First-principles data

Compound & Case & Theory & Remark & Result \\
\hline
pristine (-111) facet of m-HfO2 & Si atom (in Br3Si; bonded to 3 Br, and to O of the surface) of reacted SiBr4 (split into Br3Si (on Hf and O) and Br (on Hf)), at a coverage of 0.76/nm² & PBEsol ΔSCF on r²SCAN+rVV10 geometries & not checked against measurements; other products may be lower & Si 2p3/2 binding energy shift relative to Si bonded to 4 Br in gas-phase SiBr4 -0.98 eV \\
α-quartz SiO2(0001) with 9.7 geminal silanols per nm² & Si atom (in Cl5Si2; bonded to 3 Cl and Si) of the adsorbed product of the step O-H* + Si2Cl6 → O-Si(SiCl3)Cl2* + HCl (SiCl3 = trichlorosilyl), coverage 0.70 per nm² & HSE06 ΔSCF on r²SCAN+rVV10 geometries & not checked against measurements; the product may have lower forms & Si 2p3/2 BE shift (reference: Si attached to Si and 3 Cl in Si2Cl6 vapor) -0.55 eV \\